Simulation summary

| Crystal | Space group | System | Theory | Remark | Static dielectric constant ε0 | lab value |
|---|---|---|---|---|---|---|
| rhombohedral TlAcSe2 | No. 166 | - | PBEsol | - | 20.2 | - |
| AlVO4 | P2/c | at 3 GPa | PBEsol | - | 32.1 | - |
| monoclinic ZrCaSi2O7 | No. 5 | - | r2SCAN | - | 11.1 | - |
| tetragonal CdK2SiTe4 | No. 121 | +3.6% shear strain between [110] and [001] | PBEsol | doubtful | 10.8 | - |
| CaHOF | R3m | -0.8% biaxial strain in the (0001) plane | PBEsol | - | 5.6 | - |
| monoclinic ordered SrGaAlTe0.5S3.5 | No. 8 | - | r2SCAN | - | 9.3 | - |
| monoclinic InNaSTe | No. 9 | on the lattice of NaGaSTe | r2SCAN | - | 8.8 | - |
| orthorhombic Be4CdS2Se3 | No. 44 | -3% uniaxial strain along [010] | r2SCAN | - | 8.6 | - |
| tetragonal ordered Cs0.25K0.25Rb0.5LiTe | No. 107 | - | r2SCAN | - | 8.3 | - |
| rhombohedral KFrBr2 | No. 166 | - | PBEsol | - | 5.9 | - |
| orthorhombic CaSiO3 | No. 19 | - | r2SCAN | - | 8.0 | CaSiO3 (wollastonite, P-1): static permittivity = 6.6 |
| rhombohedral Li2NaAsBr6 | No. 148 | - | r2SCAN | - | 13.7 | - |
| CaSe2 | C2/c | - | r2SCAN | doubtful | 17.2 | - |
| orthorhombic SnO2 | No. 61 | - | PBEsol | doubtful | 11.3 | SnO2 (cassiterite, P42/mnm): static permittivity = 14 (natural mineral grains) |
| RaP2O6 | P-31m | - | r2SCAN | - | 10.0 | - |
| rhombohedral MgSe | No. 160 | - | r2SCAN | - | 6.7 | - |